Formula	Case	Method	Remark	Nuclear quadrupole coupling constant C_Q of ¹⁷O [MHz]
amorphous InGaZnO4	O atom (bonded to 2 In and 1 Zn; 3.85 Å from the defect) at an O vacancy (charge +2; the missing O was bonded to 3 In and 1 Ga; nearest metals In at 2.1 Å, Ga at 2.3 Å, In at 2.5 Å, In at 3.0 Å and Ga at 3.3 Å)	LAK on r2SCAN geometries	such values missed their lab check; a learned potential made the glass; includes a lasting rearrangement of the glass	4.89